crystal, functional, remark, result
I4/mcm Zr2Ni(110) on C2/m Ga4GeO8(20-1), r2SCAN+rVV10, this method failed a lab check: work of separation, separation work 1.80 J/m^2
"crystalline AlMo in contact with hafnium silicate, interfacial oxygen 7 nm⁻²", r2SCAN meta-GGA, a learned potential made the glass, metal work function after separation from the dielectric 4.723 eV; unrelaxed work of separation 1.535 J/m^2
ZnPS3/arsenene bilayer, r2SCAN+rVV10 with HSE06 band edges, -, CBO (top layer − the bottom layer) 0.165 eV
Pm-3m lanthanum aluminate (110) (distorted by relaxation)/P42/mnm iridium oxide (100) interface, r2SCAN+rVV10, an idealized interface; this method failed its lab check, ion-clamped inverse interfacial capacitance C_i⁻¹ 1.8 m²/F; extra SiO₂-equivalent thickness with electronic screening only 0.6 Å
Cmcm titanium disilicide (010)/P21/c neodymium disulfide (100) interface, r2SCAN+rVV10, -, minimum distance across the interface d_min 2.40 Å; interfacial dipole shift -0.96 eV
gallium (010) on top of calcium titanate (001) (orthorhombic perovskite type), r2SCAN+rVV10, this method failed a lab check: a work of adhesion's change between two substrates, ideal work of separation (W_sep) 0.86 J/m^2; adhesion energy W_ad (capped at twice the metal's surface energy) 0.86 J/m^2; contact angle 110 deg
HfRh3/aluminum antimonide (001) contact, r2SCAN with HSE06 band edges, this method failed its lab check, n-type barrier height 1.04 eV; p-type barrier height 0.53 eV
Fm-3m zirconium carbide (100)/Pnma Ca3AsN (100) interface, r2SCAN+rVV10, this method failed a lab check: work of separation, separation work 0.84 J/m^2
Im-3m tantalum (100) on top of Ibam Ba2ZnBi2 (010), r2SCAN+rVV10 with HSE06 band edges, this method failed a lab check: a barrier's change between two metals on one substrate, n-type barrier height 0.10 eV; p-type barrier height -0.07 eV
"AlGaP (93.75% Al)/GaPSb (12.5% Sb), coherently strained to (001)-oriented AlP", HSE06+SOC, -, CBO (second layer − the first layer) 0.465 eV; VBO (first layer − the second layer) -1.000 eV; computed band gap E_g of the first layer 2.246 eV; computed band gap E_g of the second layer 1.711 eV
Fddd titanium disilicide (111)/Cmce Ba5Sb4 (001) interface, r2SCAN+rVV10, -, minimum distance across the interface d_min 2.73 Å; interfacial dipole shift 2.41 eV
Pnma barium hydride (001)/Fm-3m rubidium hexachloroplatinate (111) interface, r2SCAN+rVV10, -, separation work 0.38 J/m^2; minimum distance across the interface d_min 2.85 Å; interfacial dipole shift -0.72 eV